formula & case & theory & remark & energy of the transition state less that on the clean surface, both relative to the gas [eV] \\
\hline
the reaction Mo((CH3)3CN)2(N(CH3)2)2* → Mo((CH3)3CN)(N(CH3)2)2* + (CH3)3CN* on Mo(321) precovered with 16.2 B per nm² & 1.67 nm² cell & rev-vdW-DF2 & this method missed its lab check on clean surfaces' barriers; the barrier may be far too high, as the path may not begin at the reactant's lowest pose; the surface itself rearranges; only an estimate, as no saddle converged; the clean surface's value is doubtful & 1.00 \\
HCOOH(ads) → HCOO(ads) + H(ads) on Ru(0001) with 1.3 nm⁻² of preadsorbed hexafluoroacetylacetonate & 1.59 nm² cell, hfac: hexafluoroacetylacetonate & r2SCAN+rVV10//rev-vdW-DF2 & the same calculation in rev-vdW-DF2 missed its lab check on clean surfaces' barriers; the clean surface's cell may differ in width & -0.08 \\
reaction Al(CH3)3* → Al(CH3)2* + CH3* on Al/Ni-terminated NiAl(110) precovered with 3.0 (EtCp) per nm² & surface cell area 1.64 nm² & optB88-vdW//rev-vdW-DF2 & the same calculation in rev-vdW-DF2 missed its lab check on clean surfaces' barriers; the saddle has no imaginary mode on a rigid slab; the layer rearranges into a higher form than its reference, and a lower one may exist; it binds differently on the clean surface; the clean surface's cell may differ in width; the top lies below the separated reactants or products & 0.49 \\
the reaction CH3CH2OH* → CH3CH2O* + H* on Ir(111) precovered with 2.9 CH2CHCH2 per nm² & 1.03 nm² cell & rev-vdW-DF2 & this method missed its lab check on clean surfaces' barriers; it binds differently on the clean surface & 0.14 \\
step Rh(acac)3* → Rh(acac)2* + acac* on the (211) face of rhodium precovered by 1.1 acetylacetonate adsorbates per nm² & 1.78 nm² cell, acac: acetylacetonate & r2SCAN+rVV10//rev-vdW-DF2 & the same calculation in rev-vdW-DF2 missed its lab check on clean surfaces' barriers; DFT didn't follow the whole path; the slab's lower magnetic state isn't used; the clean surface's value is doubtful & 0.68 \\